Calculations on a sheet of CdPb3O4 (P4mm) (2 layers) with HSE06@PBE (remark: doubtful) yield an E_vac − E_VBM of 5.1 eV.

With PBEsol, we obtain for the tetragonal thallium indium diselenide(1 0 1) surface (7.8 Å film) an E_surf of 0.5 J/m².

Calculations on the LiGe2N3(1 1 0) surface (Cmc21) (9.6 Å film) with PBEsol yield an EA of 3.3 eV.

With PBE, we obtain for the (001) surface of AuBe (P213) (9.3 Å film) an average DOS within approximately ±0.2 eV of the Fermi level of 0.253 states/eV per atom.

With PBEsol, we obtain for rock-salt niobium carbide a bulk modulus B0 of 322 GPa. As measured, it has a bulk modulus of 296 GPa.

Calculations on Al2In2P2AsSb (Pmm2) with LDA yield a volume of 25 A^3/atom.

Calculations on a neutral tin antisite on the sulfur site (site 3 of 4) in Sn4S4Se3Te (P3m1) (36-atom cell) with PBE+D3(BJ) yield an average nearest-neighbor outward relaxation at the defect site of 0.083 Å and a largest atomic shift in the host crystal of 0.167 Å.

Calculations on ZnSnN2 (P-6m2) with PET-OMAD-S (machine-learned potential) yield a volume of 13 A^3/atom.

Calculations on Y2Sc3AlIn2N8 (Pmm2) with r2SCAN yield an ω_max(Γ) of the simulation cell of 675.6 cm⁻¹.

Calculations on InGaS3 (Cm) with PBE yield a mh* (harmonic average over directions) of 1.116 m₀.

With PBEsol, we obtain for the CuPt-ordered InGaSb2(11-20) surface (6.7 Å film) (remark: doubtful: the gap is so narrow that the bands may be crossed or inverted) a computed Eg^dir of 0.416 eV. In experiments on bulk Ga0.5In0.5Sb (alloy, F-43m), the band gap is 0.43 eV.

Calculations on the rock-salt tantalum carbide(0 0 1) surface (Fm-3m) (6.7 Å film) with PBE (remark: doubtful: it includes the strain energy of another functional's geometry) yield an E_surf of 1.5 J/m². As measured, TaC (phase not stated) has a mean surface energy of 1.29 J/m² (1373 K).

With PBEsol, we obtain for a sheet of Bi3Sb3Se3Te5S (remark: doubtful: the cell and its end members may not have kept one structure) a mixing energy relative to isostructural BiSbSeTe2 and BiSbSeS2 sheets of -1.861 meV atom⁻¹.

Calculations on a sheet of gallium selenide with HSE06@PBE yield an E_vac − E_VBM of 6.0 eV.

With SevenNet-l3i5+D3(BJ) (machine-learned potential), we obtain for a neutral sulfur antisite on the selenium site (site 2 of 3) in In2SeS (Cm) (36-atom cell, from the pure elements) a ΔEf of -0.3 eV.

With MS2, we obtain for GeSi4 (Cm) a computed widest band gap in the vicinity of the Fermi level of 1.091 eV and a computed energy gap between occupied and unoccupied states of 1.091 eV. When Si0.8Ge0.2 (alloy, amorphous) is measured, the optical gap is 1.62 eV (film, hydrogenated (a-Si1-xGex:H), glow discharge).

With PBE, we obtain for PbRuO3 (I4/mcm) an average DOS within approximately ±0.4 eV of the Fermi level of 0.595 states/eV per atom, a spin polarization near the Fermi level of -26.27 % and a largest local magnetic moment (spin contribution) of 0.963 μ_B.

With PBE, we obtain for Cu3Ti-type Cu3Sn an average DOS within approximately ±0.2 eV of the Fermi level of 0.261 states/eV per atom.

With PBEsol, we obtain for AgCuAl3 (P3m1) a volume of 16 A^3/atom.

With r2SCAN, we obtain for the Pb4SnSe5(1 0 0) surface (I4/mmm) (6.6 Å film) (remark: doubtful: it includes the strain energy of another functional's geometry) an E_surf of 0.6 J/m².

Calculations on Lu3ScGa2Al2O12 (R3) with PBE yield a density of 7.240 g/cm³, an average distance from each atom to its closest neighbor of 1.976 Å, a length of lattice vector a of 5.284 Å, a c-axis lattice parameter of 27.18 Å and a mean nearest-neighbour (NN) distance of scandium for a coordination number of 6 of 2.155 Å.

Calculations on a neutral calcium self-interstitial in Ca6N2SbAs (Fm-3m) (30-atom cell, from the pure elements) with PBE yield a ΔEf of 3.8 eV.

Calculations on the (110) surface of AgCuAl2 (P4mm) (4.0 Å film) with LDA yield a work function Φ of 4.6 eV.

With r2SCAN, we obtain for the (10-10) surface of ZrTa2C3 (P-3m1) (11.0 Å film) a work function Φ of 4.5 eV.

With MEAM (force field), we obtain for the omega-titanium(0001) surface (6.5 Å film) an E_surf of 1.9 J/m². Experiment gives Ti (P63/mmc) a mean surface energy of 1.7 J/m².

With LDA, we obtain for a sheet of germanium phosphide (C2/m) (1 layer) an E_vac − E_VBM of 5.7 eV.

Calculations on P substituting for Ge in GeSi4C (P3m1) (1 in 4) with PET-OMAD-S (machine-learned potential) yield a substitution energy of 1.0 eV.

With LDA, we obtain for the ScZnAlO4(11-20) surface (R3m) (6.4 Å film) an E_vac − E_VBM of 6.4 eV.

With r2SCAN, we obtain for Ge4SnSiN8 (R3m) an electron band mass of 0.25 m₀.

With PBE, we obtain for HfZrTi2O8 (Pm) a computed widest band gap in the vicinity of the Fermi level of 2.831 eV and a computed energy gap between occupied and unoccupied states of 2.831 eV.

Calculations on the GaVC2(11-20) surface (P3m1) (6.7 Å film) with PBEsol yield an E_surf of 1.3 J/m².

Calculations on a neutral gold antisite on the silver site in AuAg (R-3m) (32-atom cell) with PBE yield an average nearest-neighbor outward relaxation at the defect site of 0.003 Å and a largest atomic shift in the host crystal of 0.009 Å.